First-principles data

| Crystal | Case | Functional | Remark | Result |
|---|---|---|---|---|
| amorphous HfO2 with 6.7 F per nm² | ligand transfer F* + AlCl(CH3)2 → Cl* + AlF(CH3)2, which hands Cl to a top Hf atom (originally bonded to 5 F and 1 O), 1.19 nm² cell | r2SCAN+rVV10 | this method missed its lab check on barriers; a higher saddle may lie on the way; a lower path may exist; one patch of a glass that a learned potential made; the barrier may be largely the molecule's release from another site; the surface is metastable, as it has a lower form | activation barrier relative to the adsorbed state 0.70 eV; transition-state energy relative to the separated reactants -1.28 eV; reverse activation barrier relative to the adsorbed products 0.58 eV; overall activation barrier including product desorption (maximum energy increase from any state to a subsequent one) 2.00 eV |
| a-SiO₂ (4.1 OH/nm²) | Cl atom (in Cl2Si; bonded to Si; one of 2 alike) of reacted SiCl2 (inserted into a surface Si-O bond), at a coverage of 0.69/nm² | r2SCAN ΔSCF on r2SCAN+rVV10 geometries | not checked against measurements; one small patch, and a learned potential made the glass; the surface is metastable, as it has a lower form; other products may be lower | chemical shift ΔEb of the chlorine 2p3/2 binding energy relative to chlorine bonded to silicon in SiCl₂ vapour -0.61 eV; Cl 2p3/2 initial-state shift vs. Si-bound Cl in SiCl₂(g) 0.14 eV; Cl 2p3/2 BE shift due to final-state effects, referenced to Cl bound to Si in SiCl₂ vapor -0.75 eV |
| low-density a-InGaZnO₄ model with ρ = 5.24 g·cm⁻³ | Ga atom (with a share of the trapped electrons; neighbours O at 1.84, 2.00 and 2.08 Å; nearest metal Zn at 2.75 Å; 1.44 Å from the defect) at an O vacancy (charge 0; the missing O was bonded to 1 Ga and 2 Zn; nearest metals Ga at 1.4 Å, Zn at 1.6 Å, Zn at 2.4 Å, Zn at 3.2 Å and In at 3.5 Å) | HSE06 ΔSCF on r2SCAN geometries | not checked against measurements; a learned potential made the glass | Ga 2p core-level binding energy shift relative to the Ga average in the defect-free film -0.26 eV |
| SiH(NMe2)3 adsorbed on bare Si0.5Ge0.5(100), with buckled dimers (p(2×2)) | coverage 0.82 per nm², intact | rev-vdW-DF2//r2SCAN+rVV10 | the same calculation in r2SCAN+rVV10 missed its lab check; one random arrangement of the alloy | binding energy to the surface (negative if bound) -1.43 eV |